Calculated properties

compound	symmetry	system	method	remark	result	lab value
CaCd2	Imma	crystal structure from r²SCAN, cell edges a, b, c in order of increasing length	PBEsol + Boltzmann transport with a constant mean free path	the same calculation in r2SCAN missed its lab check; a component's sign depends on the scattering that is assumed	ordinary low-field Hall coefficient RH for B ∥ a at 295 K (negative for electrons) 1.01 ×10⁻¹⁰ m³/C; ordinary Hall coefficient for B ∥ b and ωcτ ≪ 1 at 295 K (RH < 0 for electrons) -0.007 ×10⁻¹⁰ m³/C; normal Hall coefficient at 295 K in a weak magnetic field parallel to c (negative for n-type conduction) -1.15 ×10⁻¹⁰ m³/C; direction-averaged initial slope dρ_H/dB of the ordinary Hall resistivity at 295 K (negative if electron-like) -0.049 ×10⁻¹⁰ m³/C	-
gaseous CuBr2	-	name: copper dibromide	PBE0-D3(BJ)//ωB97X-D3(BJ)	-	vertical IE 10.11 eV	-
solid Sr(C5Me5)2(thf)2	-	molecular crystal, space group C2/c, 4 formula units per primitive cell	r2SCAN+rVV10//rev-vdW-DF2	the same calculation in rev-vdW-DF2 missed its lab check on differences between like compounds	sublimation energy excluding zero-point and thermal contributions 188.6 kJ/mol; sublimation enthalpy at 298 K from the static energy with a −2RT correction 183.6 kJ/mol	-
H/Mo(110) with 1.2 H atoms nm⁻² adsorbed on the originally clean surface	-	0.84 nm² surface cell	r2SCAN+rVV10	-	q_H from Bader charge analysis, averaged over added H with 3 Mo in the first coordination shell -0.50 e; d(H-Mo), mean for added H bonded to 3 Mo 1.996 Å	-
free pair of neutral cobalt and ruthenium atoms	-	energetically lowest electronic state obtained	scalar-relativistic r2SCAN	-	highest occupied orbital eigenvalue εH at 1.3 Å -3.37 eV; highest occupied orbital eigenvalue εH at 1.4 Å -3.42 eV; highest occupied orbital eigenvalue εH at 1.5 Å -4.04 eV; highest occupied orbital eigenvalue εH at 1.6 Å -3.88 eV; highest occupied orbital eigenvalue εH at 1.8 Å -4.45 eV; highest occupied orbital eigenvalue εH at 2 Å -4.17 eV	-
nickel monosilicide	Pnma	unsupported (001) film with a thickness of 0.84 nm, made, 12 atomic layers thick, terminated on each side by Si 0.59 Å above the next Ni plane before relaxation, ordered top-side O adsorption at 5.9×10¹⁴ atoms/cm²	r²SCAN	-	relaxed interlayer spacing d_1,2 (layers numbered from the top) 0.570 Å; relaxed interlayer spacing d_2,3 (layers numbered from the top) 0.602 Å; relaxed interlayer spacing d_3,4 (layers numbered from the top) 0.601 Å	-
single Mg-for-W substitution in the uppermost atomic plane of W(100)	-	-	BEEF-vdW on rescaled rev-vdW-DF2 geometries	the same calculation in rev-vdW-DF2 missed its lab check on pure metals	substitutional formation energy E_form (Mg supplied by solid magnesium, W removed to solid tungsten) -1.42 eV; energy change on moving the impurity to this site from an equivalent site 4.6 Å below the surface -3.11 eV	-
SiCl3N(CH3)2(a) → SiCl2N(CH3)2(a) + Cl(a) on the Si-terminated (111) face of CoSi2	-	-	RPBE//rev-vdW-DF2	not checked against measurements	ΔrE for separately adsorbed species -0.58 eV	-
CuCo2S4	Fd-3m	-	r²SCAN	-	unit-cell parameter a 9.428 Å	a = 9.477 Å (cubic)
bare W(110) versus amorphous Si3N4 with surface densities of 4.3 nm⁻² NH2 and 4.3 nm⁻² NH	-	initial uptake of tricarbonyl(cycloheptatriene)molybdenum after the inhibitor 3-hexyne (100 Pa; a full layer wherever it stays), at 10 Pa precursor	transition-state theory on optB88-vdW//r2SCAN+rVV10 (no better than guessing on published processes)	r2SCAN+rVV10 missed its lab check on sticking probabilities; first steps on ideal surfaces, not a film's selectivity; one patch of a glass that a learned potential made; the limits are for a further step that takes 1 s or no time; the slab has a lower form; this approach missed its lab check on selectivity; uptake on W(110) is rough	minimum log10 ratio of the uptake rate on W(110) to that on Si3N4 at 150 °C -29.7; minimum log10 ratio of the uptake rate on W(110) to that on Si3N4 at 250 °C -24.6; minimum log10 ratio of the uptake rate on W(110) to that on Si3N4 at 350 °C -21.0; log10(uptake rate on W(110) / uptake rate on Si3N4) at 150 °C, upper limit -7.7; log10(uptake rate on W(110) / uptake rate on Si3N4) at 250 °C, upper limit -6.8; log10(uptake rate on W(110) / uptake rate on Si3N4) at 350 °C, upper limit -6.1	-
pristine Ir(111)	-	Hf atom (bonded to 4 N, and to 2 Ir of the surface) of intact adsorbed Hf(NMe2)4, coverage 0.98 × 10¹⁴ cm⁻²	PBEsol ΔSCF on r2SCAN+rVV10 geometries	not checked against measurements; less sure for a transition metal in a compound	core-level Hf 4f7/2 binding-energy shift (relative to Hf bonded to 4 N in gaseous Hf(NMe2)4, after adding the adsorbate-free surface's work function) 0.60 eV	-
surface reaction Ti(HI)(NH)I3_ads → Ti(NH)I3_ads + HI_ads at the N/Ti-terminated (100) surface of TiN	-	-	RPBE//rev-vdW-DF2	the barrier may be far too high, as the path may not begin at the reactant's lowest pose; only an estimate, as no saddle converged	energy barrier for the surface reaction from the adsorbed initial state 0.83 eV	-
wurtzite Ga0.75Sc0.25N containing 12.5 at.% lanthanum relative to total cations	-	σ = 0, single SQS configuration, Ga30Sc12La6N48	r2SCAN+rVV10	-	mean Born effective charge of N, ⊥ c -2.96 e; mean Z*33 of N (3 ∥ c) -3.12 e	-
reaction Ta(CH3)3Cl2(g) + 25/2 SiH2Cl2(g) → TaSi2(s) + 15/2 SiHCl3(g) + 3 SiH3CH3(g) + 2 H2(g) + 9/2 HCl(g)	-	-	ωB97M-V with measured sublimation enthalpies and rev-vdW-DF2's formation energy of the solid	this method missed its lab check	ΔrH(298 K) -0.61 eV	-
Ca2HfO4 (Ruddlesden-Popper)	-	stress-free, space group Pbca, the ideal Ruddlesden-Popper cell's axes a ≤ b	LDA	this method missed its lab check	unit cell parameter a 3.982 Å; b 3.982 Å; length of lattice vector c 11.623 Å; volume per f.u. 92.14 Å³	-
layered perovskite Sr3Ti2O7 (Ruddlesden-Popper) with 1 La in place of Sr and 1 Al in place of Ti for every 2 formula units	-	lowest arrangement found, stress-free, space group Amm2, the ideal Ruddlesden-Popper cell's axes a ≤ b	PBEsol on r2SCAN+rVV10 geometries	this method missed its lab check	ion-clamped dielectric constant in the a direction 5.19; optical dielectric constant along the b axis 5.19; ε∞ along c 5.07	-
(110) face of silicon capped with chlorine atoms	-	reaction SiH4(g) + Cl* → SiH3* + HCl(g) (exchange with a surface group; the two bonds swap partners) at a surface Si atom, 1.25 nm² surface cell	RPBE//r2SCAN+rVV10	not checked against measurements; includes the strain of a crowded layer	activation energy with respect to the adsorbed reactant 4.25 eV; transition-state energy relative to the separated reactants 4.33 eV; reverse barrier from the adsorbed products 3.47 eV; ΔE‡_overall, largest rise from any state to a subsequent one, desorption step included 4.33 eV	-
amorphous-phase InGaZnO4	-	In atom (with a share of the trapped electrons; neighbours O at 2.06, 2.15 and 2.16 Å; nearest metal In at 2.87 Å; 3.64 Å from the defect) at an O vacancy holding one H (charge -1; as H on metal; the missing O was bonded to 2 In and 1 Zn; nearest metals In at 2.0 Å, In at 2.1 Å, Zn at 2.4 Å, Ga at 2.8 Å and Ga at 2.9 Å)	HSE06 ΔSCF on r2SCAN geometries	not checked against measurements; a learned potential made the glass; metals trap two of the electrons, and in HSE06 such forms are almost never as stable as charge +1; without the cell's charged background, about 0.2 eV higher per unit of positive charge	ΔEB(In 3d) with respect to the pristine-film In average -0.56 eV	-
disilicon dinitride oxide	Cmc21	fluorine at the oxygen position paired with the nitrogen vacancy, charge +1, spin 1/2, about C1 symmetry, nucleus: Si with 1 O at 1.60 Å and 2 N at 1.70 to 1.73 Å, 3.2 Å from the atom with the most spin	PBEsol on HSE06 geometries	this charge is never the stable one	spin density integrated over the atom's Voronoi cell 0.223 electrons	-
reactant complex of the gas-phase ligand exchange MoO2Br2 + Al(N(CH3)2)3 → MoO2(N(CH3)2)Br + Al(N(CH3)2)2Br	-	2S+1 = 1	PBE0-D3(BJ)//ωB97X-D3(BJ)	not checked against measurements	ΔH_298 with respect to the isolated reactants -131.1 kJ/mol	-
the La adatom on Si-terminated ThSi2-type LaSi2(112)	-	ideal cut, lowest-energy termination	r²SCAN	not checked against measurements; uses lower magnetic states in which it wasn't relaxed; this ideal face wouldn't be stable in equilibrium	Vineyard attempt frequency across [-110] 23 THz; absolute value of the imaginary vibrational frequency at the transition state, across [-110] 1.5 THz	-
a free-standing (001) film of 6 cation layers cut from polar orthorhombic (Pca21) ZrO2	-	polar axis c, 1×2 cell, with 3 × (F⁻ added on the positive face and O replaced by F on the negative face) per 53 Å² cell	one-shot HSE06 on r2SCAN+rVV10 orbitals and geometries	not checked against measurements; includes the effect of the field from its faces' net charge; rough, as the bare film leaves this phase	total-energy change from the pristine slab per charge pair introduced at the surfaces, with HF as reactant and H2O as product (negative = exothermic) -2.390 eV	-
the reaction Ir(CH2CHCH2)2* → Ir(CH2CHCH2)* + CH2CHCH2* on Si-terminated IrSi(011) (axes b < a < c)	-	-	optB88-vdW//rev-vdW-DF2	the same calculation in rev-vdW-DF2 missed its lab check; the barrier may be too low, as DFT didn't follow the whole path	energy barrier for the surface reaction from the adsorbed initial state 0.31 eV	-
amorphous oxide with a metal composition of In:Ga:Zn = 1:3:2	-	Ga atom (bonded to 4 O; 3.04 Å from the defect) at an O vacancy (charge +2; the missing O was bonded to 1 In and 3 Ga; nearest metals Ga at 2.2 Å, In at 2.3 Å, Ga at 2.5 Å, Ga at 2.6 Å and Ga at 3.0 Å)	r²SCAN	such values missed their lab check; a learned potential made the glass	C_Q (e²qQ/h) of ⁷¹Ga 12.5 MHz; asymmetry parameter η of the electric field gradient tensor 0.66	-
(001)Si/Si3N4 structure	-	N atom (bonded to 4 Si at 1.78 to 1.98 Å; 3.0 Å from the defect's centre; 1.8 Å into the amorphous Si3N4 from the interface) at an N vacancy (charge 0; spin moment 1 μB; 3.3 Å into the amorphous Si3N4 from the interface) in a stack	PBEsol ΔSCF on HSE06 geometries	atoms' shifts narrowly missed their lab check; one small model of the interface	initial-state contribution to the N 1s core-level shift relative to the same atom without the defect 0.02 eV; final-state relaxation contribution to the N 1s BE shift vs. the same atom with no defect -0.16 eV	-
alpha-aluminium trifluoride	R-3c	hydrogen at the fluorine position, at the chemical-potential limit giving the lowest formation energy, Δμ(H) = -0.71 eV, Δμ(F) = -5.17 eV (elemental references)	r2SCAN with HSE06 band edges	not checked against measurements	formation energy E_f of the defect with charge +2 for a Fermi level at the top of the valence band -7.86 eV; formation energy E_f of the defect with charge 0 for a Fermi level at the top of the valence band 0.79 eV; formation energy with the Fermi level at midgap 0.79 eV	-
clean (10-10) face of InN	-	reaction Ga (adatom) + In (top layer) → Ga (top layer) + In (adatom) (an adatom's exchange into the top layer), 1.61 nm² surface cell	transition-state theory on r2SCAN+rVV10	not checked against measurements	base-10 logarithm of the barrier-crossing rate constant in s⁻¹ at 400 °C 4.2; base-10 logarithm of the barrier-crossing rate constant in s⁻¹ at 550 °C 5.6; base-10 logarithm of the barrier-crossing rate constant in s⁻¹ at 700 °C 6.5	-
zinc blende Ge0.5Si0.5	-	iron at the germanium position	G0W0@r2SCAN + r2SCAN relaxation energies	less sure for a partly filled d or f shell; not converged with the cell's size; not checked against measurements	charge-state transition level (0/-) referenced to the VBM 0.83 eV	-
beta-trisilicon tetranitride	-	arsenic at the silicon position, energetically preferred configuration in each charge state	DD-r2SCAN	not checked against measurements	charge-state transition level (+/-) referenced to the VBM 3.74 eV; pressure coefficient of the energy separation from the VBM up to the (+1/-1) level 8 meV/GPa; pressure coefficient of the depth of the (+1/-1) charge transition level below the conduction band edge 6 meV/GPa	-
gaseous 4-FC6H4NH2	-	name: 4-fluoroaniline	r2SCAN-D4//ωB97X-D3(BJ)	this method's mean absolute error is over its lab check's limit	vertical IE 7.79 eV	-
gas-phase reaction Sc(NiPr2)3 → Sc(NHiPr)(NiPr2)2 + propene	-	-	ωB97M(2)//PBE0-D3(BJ)	not checked against measurements	heat of reaction at 298 K (ΔH, negative if exothermic) 68.5 kJ/mol	-
amorphous oxide with a metal composition of In:Ga:Zn = 2:1:1	-	In atom (with a share of the trapped electrons; neighbours O at 2.11, 2.12 and 2.21 Å; nearest metal Zn at 2.66 Å; 4.05 Å from the defect) at interstitial H (charge -1; as a hydroxyl; nearest metals Zn at 2.5 Å, Zn at 2.6 Å, In at 2.6 Å, In at 2.8 Å and Ga at 2.8 Å)	r²SCAN	such values missed their lab check, which had only other elements; a learned potential made the glass; metals trap two of the electrons, and in HSE06 such forms are almost never as stable as charge +1; includes a lasting rearrangement of the glass; the sign means little, as η is near 1	quadrupole coupling constant C_Q of ¹¹⁵In 317 MHz; asymmetry parameter η of the electric field gradient tensor 0.90	-